diffusion of Ta through the fcc Cu lattice
functional: RPBE
remark: the same calculation in r2SCAN missed its lab check
migration energy of the substitutional tantalum–copper vacancy complex: 0.79 eV

O vacancy at the 180° domain boundary on the (010) plane in polar Pca2₁ HfO2, Pbca-like boundary, tetragonal distortion in antiphase, polar layers in registry, net defect charge +2 e, at reduced coordinates (0.25, 0.25, 0.25) of the nonpolar parent phase, 4-fold O site, one defect every 53 Å² of boundary
functional: r²SCAN on r²SCAN+rVV10 geometries
remark: not checked against measurements; uncorrected for its images' field, which can attract the wall
magnitude of the defect energy difference between the two domains: 0.000 eV